Computed values

## CuInP<sub>2</sub>Se<sub>6</sub> monolayer isostructural with monolayer CuInP<sub>2</sub>S<sub>6</sub>, with +1% strain applied biaxially, initialized polar and then relaxed, upward dipole
DFT (PBEsol) results
remark: the same calculation in r2SCAN+rVV10 missed its lab check
height of the mobile cation above the layer's middle: 1.297 Å